Q: What does PW6B95-D3(BJ)//ωB97X-D3(BJ) give for the gas-phase abstraction Al(CH3CH(CH3)O)(CH3)2 + CF3 → Al(CH3CH(CH3)O)(CH2)(CH3) + CHF3 (remark: the same calculation in ωB97M-V missed its lab check on activation energies)?
A: The activation enthalpy at 298 K relative to the separated reactants on the doublet surface is 24.8 kJ/mol.

Q: What does ωB97X-D3(BJ) give for the gas-phase oxidative addition Pt(CH3)2(cod) + CH3CH2I → Pt(C2H5)(CH3)2(cod)I (cod: 1,5-cyclooctadiene)?
A: The q_Hirshfeld(Pt) in the first reactant is 0.36 e, the R_C–I (reacting bond in reactant 2) is 2.13 angstrom, the C–I Mayer bond order in the second reactant (reacting bond) is 1.03 and the q(C) (Hirshfeld, reacting atom of reactant 2) is -0.08 e.